We ran rev-vdW-DF2 on the reaction Mo((CH3)3CN)2Cl2(g) + 2/3 BH3(g) → Mo(s) + 2 CH3C(CH2)CH3(g) + 2/3 BCl3(g) + 2 H2(g) + N2(g) (remark: this method missed its lab check, putting depositions too far uphill) and found that its electronic reaction energy is 1.33 eV, its reaction free energy with each gas at 1 bar (200 °C) is -1.84 eV, its reaction free energy with each gas at 1 bar (300 °C) is -2.41 eV and its reaction free energy with each gas at 1 bar (400 °C) is -2.97 eV.
We ran RPBE//rev-vdW-DF2 on the reaction Ru(MeCp)2(g) + 5/2 (CH3)3CNH2(g) → Ru(s) + 39/4 C2H4(g) + 5/2 HCN(g) (remark: this method missed its lab check, putting depositions too far uphill) and found that its electronic reaction energy is 9.02 eV, its reaction free energy with each gas at 1 bar (200 °C) is 1.12 eV, its reaction free energy with each gas at 1 bar (300 °C) is -0.33 eV and its reaction free energy with each gas at 1 bar (400 °C) is -1.77 eV.